crystal, symmetry, theory, volume [Å3/atom]
TiNbAl6, Cmmm, optB88-vdW, 16.2